DFT results

clean (0001)-oriented α-Al2O3 slab, reaction Al(acnac)* + Hacnac(g) → Al(acnac)2* + H* (on O) (acnac = 4-iminopent-2-en-2-olate) at a top Al atom (originally bonded to 3 O), periodic surface cell, 1.37 nm² in area by ωB97M-V//r²SCAN+rVV10 (remark: not checked against measurements; a state may be metastable; crowded by its periodic images) => reaction energy for uptake of the ligand -2.67 eV
the gas-phase reaction SbMe2(OiPr) → SbMe2 + OiPr by a collision-limit estimate on ωB97M(2)//PBE0-D3(BJ) (remark: not checked against measurements) => log10 of an upper bound on the high-pressure rate constant in s⁻¹ at 200 °C -14.7, log10 of an upper bound on the high-pressure rate constant in s⁻¹ at 300 °C -8.7, log10 of an upper bound on the high-pressure rate constant in s⁻¹ at 400 °C -4.6
4H-SiC [P6_3mc], Si-site Y (Y_Si), Wyckoff 2a site, 4-fold coordinated by C, mean neighbour distance 1.88 Å by DFT-HSE06 (remark: not checked against measurements) => luminescence band width at 300 K for capture of an electron by the defect with charge 0 0.49 eV
SiHCl(ads) → SiH(ads) + Cl(ads) on the Rh(211) surface by harmonic transition-state theory on r²SCAN+rVV10//rev-vdW-DF2 (remark: the same calculation in rev-vdW-DF2 missed its lab check on barriers; no saddle, as the path falls straight to the products; the slab's lower magnetic state isn't used) => decadic logarithm of the forward rate coefficient in s⁻¹ at 200 °C 11.4, decadic logarithm of the forward rate coefficient in s⁻¹ at 300 °C 11.6, decadic logarithm of the forward rate coefficient in s⁻¹ at 400 °C 11.7, log10 of the reverse rate constant in s⁻¹ at 300 °C, per site at unit coverages 0.3
hexamethyldisiloxane adsorbed on α-cristobalite SiO2(101) with 4.9 single silanols per nm², undissociated, 0.61 molecules/nm² by r²SCAN+rVV10 => adsorbate net charge from Bader analysis 0.05 e, vacuum-level change caused by the adsorbate -0.35 eV
Al [Fm-3m], P on Al's site at the coherent twin boundary on (111) by r²SCAN (VASP) => Q_Bader(P), site nearest the fault plane -1.8 e, minimum P–Al separation for the site nearest the fault plane 2.705 Å, P off-site displacement (site nearest the fault plane) 0.14 Å, Bader charge of P far from the fault -1.7 e, d_min(P–Al) far from the fault 2.808 Å, P off-site displacement (far from the fault plane) 0.00 Å
gaseous MoOCl4, name: tetrachlorooxomolybdenum by CCSD(T)//ωB97X-D3(BJ) (remark: not checked against measurements) => first vertical ionization energy 10.90 eV, ionization energy (adiabatic) 10.20 eV, electron affinity at the fixed neutral geometry 4.15 eV, adiabatic electron affinity 4.45 eV, negative-ion vertical detachment energy 4.55 eV
single gas-phase pair of neutral Ca and Hg atoms, lowest electronic state found, unrestricted calculation by scalar-relativistic CCSD(T) (remark: unlike r2SCAN's) => number of unpaired electrons (nα − nβ) at r = 2.2 Å 0.00, number of unpaired electrons (nα − nβ) at r = 2.4 Å 0.00